Li3H2 (No. 194); r2SCAN, from the optical spectrum; plasma frequency of the conduction electrons: 3.68 eV
BaSrNb2O6 (No. 123); r2SCAN, from the optical spectrum; plasma frequency of the conduction electrons: 4.68 eV
TlTe2 (No. 139); r2SCAN+rVV10, from the optical spectrum; plasma frequency of the conduction electrons: 6.83 eV
CaPd3P (No. 221), wavelength: 800, thickness: 10; PBEsol, from the optical spectrum; plasma frequency of the conduction electrons: 3.42 eV